Computed values

Formula; System; Method; Average P–O bond length over 4 bonds to the defect P [Å]
low quartz (silicon dioxide); Ga dopant on a Si site paired with a P dopant on a Si site, charge 0, C1 symmetry; RPBE at r2SCAN's lattice; 1.552